DFT results

Crystal & Case & Method & Remark & Co-Cl distance in the transition state (breaking bond) [Å] & Magnitude of the transition state's imaginary frequency (rigid slab) [cm-1] & Net Bader charge on the adsorbate in the transition state [e] & Zero-point correction to the forward barrier [eV] \\
\hline
reaction Co(tmeda)Cl2* → Co(tmeda)Cl* + Cl* on Si-terminated CoSi2(111) precovered with 5.4 CH3 per nm² & 1.49 nm² cell, tmeda: tetramethylethylenediamine & rev-vdW-DF2 & the surface itself rearranges; the barrier may be too low, as DFT didn't follow the whole path & 3.59 & 28 & -1.05 & 0.01 \\